At the DFT-PBEsol level, CGa2Y4 [I4/mmm] shows a V/N of 23 Å³ per atom.
At the DFT-PBEsol level, In2AlP2As [Cm] shows an isotropic aggregate VS of 2.767 km s⁻¹ and a Debye temperature from elastic wave velocities of 316.8 K.
At the r2SCAN+rVV10 level, H2SnSr3 [Cmcm] shows an E_form of -0.7 eV per atom.
At the MACE-MPA-0 (machine-learned potential) level, BiCu3Se4 [P-43m] (remark: without LO-TO splitting) shows a highest optical phonon frequency at Γ of 173 cm⁻¹.